| Crystal | System | Method | Average Ni–O bond length [Å] | Average Ni–N bond length [Å] | Intermolecular d$_{min}$(O···H) [Å] | Minimum intermolecular H–H distance [Å] | Intermolecular d$_{min}$(C···H) [Å] | Intermolecular d$_{min}$(Ni···C) [Å] |
|---|---|---|---|---|---|---|---|---|
| solid Ni(C6H14NO)2 (C6H14NO has SMILES CN(C)C(C)(C)C[O-]) | molecular crystal, space group Pbca, 4 formula units per primitive cell | rev-vdW-DF2 | 1.856 | 1.949 | 2.32 | 2.06 | 2.63 | 4.27 |